DFT results

Formula  Symmetry  Case  Method  Remark  Result
BaPdGeSi2  I4mm  -  r²SCAN  -  resistivity from phonons at 300 K (in the basal plane) 21.99 μΩ cm; resistivity from phonons at 300 K (along c) 51.72 μΩ cm; electron-phonon coupling constant λ 0.597; electrons' mean free path at 300 K 6.435 nm
Mg2Si2PSb3  C2  -  HSE  -  hole mass (harmonic mean over directions) 0.235 m_e
AgCuAl4  R-3m  on the lattice of RuCuAl4  HSE  -  density of states within about 0.2 eV of the Fermi level 0.237 states/eV per atom
TeAsF  P3m1  -  r2SCAN+D3(BJ)  -  mean electron mass 0.12 electron masses
HfLa2MgO6  R-3  -  HSEsol  without LO-TO splitting  top optical phonon 738 cm⁻¹
Cs2MoO2S2  C2/c  -1.2% biaxial strain in the (001) plane  r²SCAN  -  volume 28.6 Å³ per atom
SnCdPbS3  P3m1  -  GGA-PBEsol  -  theoretical smallest direct gap 0.359 eV
GaAl3P2As2  Amm2  ε = +1.6% along [100], all other strain components zero  r²SCAN  without LO-TO splitting  top optical phonon 417 cm⁻¹
Ni4Pt  I4/m  -  PBEsol+SOC  -  net moment 0.56 μB per atom
Hg3Cd5Se4Te4  R3m  -  MACE-MPA-0 (machine-learned potential)  without LO-TO splitting  top optical phonon 171 cm⁻¹
Al6GaP4As3  R3m  -1% (11-20) biaxial strain  GGA-PBEsol  -  volume 21.1 Å³ per atom
δ-AuSn  P63/mmc  -2.4% biaxial strain in the (0001) plane  PET-OMat-S (machine-learned potential)  without LO-TO splitting  top optical phonon 139 cm⁻¹
AlZnRh2  Fm-3m  uniaxial strain ∥ [001]: -1%  HSE  without LO-TO splitting  top optical phonon 305 cm⁻¹
Re4S4Te3Se  R3m  +1% biaxial strain in the (0001) plane, other dimensions held  DFT-LDA  -  theoretical band gap 0.00 eV
Au4ScY  C2/m  -  RPA@r2SCAN  doubtful: it includes the strain energy of another functional's geometry  energy of formation -0.85 eV per atom
Sb2Se2BrCl  Cm  -  PBEsol+D3(BJ)  -  mean electron mass 0.36 electron masses
B3GaN4  P3m1  -  RPA@r2SCAN  -  energy of formation -0.77 eV per atom
Al3CuAs2Te2  P-4m2  -  SevenNet-l3i5 (machine-learned potential)  -  volume 25.8 Å³ per atom
SnScAl2  P4/mmm  -  r²SCAN  -  resistivity from phonons at 300 K (in the basal plane) 13.44 μΩ cm; resistivity from phonons at 300 K (along c) 11.71 μΩ cm; electron-phonon coupling constant λ 0.528; electrons' mean free path at 300 K 8.185 nm
ZnAu6Mo  P4/mmm  -  r2SCAN-L  doubtful: a missing or small moment may come from starting with too little spin, or none  net moment 0.00 μB per atom
Mg2ZrO4  C2/m  -  GGA-PBEsol  -  energy of formation -3.04 eV per atom
Pb2ZnO2I2  C2/m  on the lattice of Pb2CdO2I2  r²SCAN  -  theoretical band gap 2.63 eV
Au4Si  I-42m  ε = -4.5% along [110], all other strain components zero  HSE  -  density of states within about 0.2 eV of the Fermi level 0.094 states/eV per atom; energy relative to the unstrained cell 16.21 meV/atom; uniaxial stress, positive in tension -6.896 GPa
ZnAuZrHf  P4mm  -  GGA-PBEsol  -  density of states within about 0.2 eV of the Fermi level 0.863 states/eV per atom; mean Fermi velocity 2.671 10⁵ m/s; shear modulus (Hill average) 27.15 GPa; Young's modulus (Hill average) 76.20 GPa; elastic constant C11 143.9 GPa; elastic constant C12 116.7 GPa